DFT results

With DFT-PBEsol, we obtain for Ti_{V} in V2Ir9Zn (P4/mmm) (1-in-8 replacement) a substitution energy of -0.79 eV.

Calculations on P_{Se} (site 1 of 4) in 4M-YSeF (x_P = 12.5%) with DFT-r2SCAN yield a unit cell dimension a of 9.982 Å, a b-axis length of 4.054 Å, a unit cell dimension c of 13.12 Å, a ⟨d⟩ from the doped site to its 5 NNs of 2.968 Å and a per-atom volume change ΔV/V_0 of -0.188 %.

Calculations on Mg4NbRh5(101) (P4/mmm) (12.2 Å thick) with DFT (LDA) yield an E_vac − E_F of 3.67 eV.

Calculations on NaFeP (P4/nmm) with PET-OMat-S (machine-learned potential) yield a G_Hill of 37.94 GPa, a polycrystalline Young's modulus (Hill) of 91.91 GPa, a C11 of 144.3 GPa, a C12 of 39.93 GPa, a C13 of 33.13 GPa and a C33 of 48.04 GPa.